At the r2SCAN + transition-state theory with r2SCAN vibrations level, v_Ru in RuAl (Pm-3m) (remark: this method missed its lab check on diffusion in compounds; uses lower magnetic states in which it wasn't relaxed) shows a log10(D_defect / cm² s⁻¹) at 300 °C of -20.5.
According to RPBE + transition-state theory with r2SCAN vibrations, the Si adatom on Mo/Si-terminated A15 Mo3Si(211) (ideal cut, lowest-energy termination) (remark: the same calculation in r2SCAN missed its lab check on pure metals' adatoms; this ideal face wouldn't be stable in equilibrium) has a log10 D of the defect itself, not weighted by its concentration, in cm²/s at 300 °C across [01-1] of -10.0.
At the RPBE + transition-state theory with r2SCAN vibrations level, interstitial Al in Al8Mo3 (C2/m) (cell with β = 101°) (remark: the same calculation in r2SCAN missed its lab check on diffusion in compounds; the barrier is too low for transition-state theory) shows a log₁₀ of the defect's own diffusivity parallel to b (cm²/s, not multiplied by defect concentration) at 300 °C of -3.4.
At the PBEsol + transition-state theory with r2SCAN vibrations level, substitutional Al on the Os sublattice paired with a single Os vacancy in Os2Al3 (I4/mmm) (remark: the same calculation in r2SCAN missed its lab check on diffusion in compounds; a lower path may exist; uses lower magnetic states in which it wasn't relaxed) shows a log10 of the defect diffusion coefficient along the c axis in cm²/s at 300 °C of -27.7.
At the RPBE + transition-state theory with r2SCAN vibrations level, v_Zr in ZrSi (Cmcm) (remark: the same calculation in r2SCAN missed its lab check on diffusion in compounds; a lower path may exist) shows a log₁₀ of the defect's own diffusivity parallel to b (cm²/s, not multiplied by defect concentration) at 300 °C of -38.8.
According to r2SCAN + transition-state theory with r2SCAN vibrations, substitutional Si on the W sublattice paired with a single W vacancy in W5Si3 (I4/mcm) (remark: this method missed its lab check on diffusion in compounds; a lower path may exist; an unusually large prefactor, for which the harmonic approximation is untested) has a log10 of the defect diffusion coefficient along the c axis in cm²/s at 300 °C of -29.2.
At the r2SCAN + transition-state theory with r2SCAN vibrations level, interstitial Al in ScAl (Pm-3m) (remark: this method missed its lab check on diffusion in compounds) shows a log10(D_defect / cm² s⁻¹) at 300 °C of -9.7.
According to PBEsol + transition-state theory with r2SCAN vibrations, the vacancy left by removing one Sc atom from the Sc/Si-terminated (010) surface of CrB-type ScSi (ideal surface with the energetically preferred termination) (remark: the same calculation in r2SCAN missed its lab check on pure metals' adatoms) has a log10 D of the defect itself, not weighted by its concentration, in cm²/s at 300 °C across [001] of -29.5, a log10 of the mass-transfer surface diffusivity δs·Ds in cm^3/s across [001] at 100 °C, stoichiometric composition of -61.8, a log10 of the mass-transfer surface diffusivity δs·Ds in cm^3/s across [001] at 300 °C, stoichiometric composition of -43.4 and a log10 of the mass-transfer surface diffusivity δs·Ds in cm^3/s across [001] at 400 °C, stoichiometric composition of -38.3.
According to RPBE + transition-state theory with r2SCAN vibrations, the Sc adatom on Al/Sc-terminated C15 Al2Sc(110) (ideal surface with the energetically preferred termination) (remark: the same calculation in r2SCAN missed its lab check on pure metals' adatoms; its lowest form is Sc on Al's site plus Al adatom; a lower path may exist; no saddle was resolved above the path's highest minimum; the saddle point is unconfirmed; uses lower magnetic states in which it wasn't relaxed; this ideal face wouldn't be stable in equilibrium) has a log10 D of the defect itself, not weighted by its concentration, in cm²/s at 300 °C across [-110] of -19.5, a log10 of the mass-transfer surface diffusivity δs·Ds in cm^3/s across [-110] at 100 °C, stoichiometric composition of -43.9, a log10 of the mass-transfer surface diffusivity δs·Ds in cm^3/s across [-110] at 300 °C, stoichiometric composition of -31.5 and a log10 of the mass-transfer surface diffusivity δs·Ds in cm^3/s across [-110] at 400 °C, stoichiometric composition of -28.1.
According to RPBE + transition-state theory with r2SCAN vibrations, substitutional Al on the Cu sublattice paired with a single Cu vacancy in CuAl (C2/m) (lattice parameter β = 125 deg) (remark: the same calculation in r2SCAN missed its lab check on diffusion in compounds; a lower path may exist) has a log₁₀ of the defect's own diffusivity parallel to b (cm²/s, not multiplied by defect concentration) at 300 °C of -12.8.
At the PBEsol + transition-state theory with r2SCAN vibrations level, paired Cu and Al vacancies in CuAl2 (I4/mcm) (remark: the same calculation in r2SCAN missed its lab check on diffusion in compounds; a lower path may exist) shows a log10 of the defect diffusivity in the basal plane in cm²/s at 300 °C of -9.2.
At the PBEsol + transition-state theory with r2SCAN vibrations level, a single Si vacancy on HfSi2(001) (C49 structure, Hf/Si termination) (surface reconstruction not considered) (remark: the same calculation in r2SCAN missed its lab check on pure metals' adatoms; this ideal face wouldn't be stable in equilibrium) shows a lg D_defect (D in cm²/s, 300 °C, along [100]) of -10.7, a log₁₀ δD (surface mass transport, cm³/s, 100 °C, along [100], stoichiometric) of -37.7, a log₁₀ δD (surface mass transport, cm³/s, 300 °C, along [100], stoichiometric) of -28.0 and a log₁₀ δD (surface mass transport, cm³/s, 400 °C, along [100], stoichiometric) of -25.3.